Computed values

We ran r²SCAN on a SrNiO2(111) slab [Pnma] (ISPIN = 1) and found that its surface energy per unit area is 1.1 J m⁻².

When a Mg2CdTeSe2(310) slab [Cmc2_1] is calculated with r²SCAN+rVV10, the surface energy per unit area is 0.5 J m⁻².

When a MnIrBi4(011) slab [P2_12_12] is calculated with r²SCAN+rVV10 (remark: perhaps lowered by a distortion), the surface energy per unit area is 0.8 J m⁻².

When a wurtzite-derived ZnSiN2(010) slab is calculated with r²SCAN, the surface energy per unit area is 2.2 J m⁻².

When a Bi3AsTe3(201) slab [P2_1/m] is calculated with r²SCAN+rVV10, the surface energy per unit area is 0.3 J m⁻².

When the (010) surface of TlCoRhO4 [Pmmn] is calculated with r²SCAN, the surface energy per unit area is 0.2 J m⁻².

When the (001) surface of Sb16Se21S3 [P-1] is calculated with r²SCAN+rVV10, the surface energy per unit area is 0.2 J m⁻².

When a TiRh2Cu(001) slab [P4_2/mmc] is calculated with r²SCAN, the surface energy per unit area is 2.4 J m⁻².